First-principles data

DD-RSH-CAM gives a fluorine interstitial in rutile titania (No. 136) (remark: the guest may have taken a host atom's site) a distance from the F atom to its nearest neighbour, Ti (charge +1) of 2.09 Å.